Simulation summary

[GFN1-xTB (tight binding)] Cu, ε_[001] = +1%, uniaxial: strain-induced change in total energy = 0.110 meV atom⁻¹, uniaxial tensile stress (negative in compression) = 0.302 GPa
[Tersoff (force field)] Ge3Si (Pmma, No. 51), under biaxial strain of +3% in the (010) plane, other dimensions fixed: wavenumber of the lowest-lying optical phonon at the Brillouin zone centre (negative if imaginary) = 98.82 cm^-1
[HSE06] MnCoNi2Te8 (C2/m) (remark: not the ground state; doubtful: it includes the strain energy of another functional's geometry): formation energy from the elements = -0.26 eV/atom
[r²SCAN] MgAgP (magnesium silver phosphide) (P4/nmm, No. 129): formation energy from the elements = -0.34 eV/atom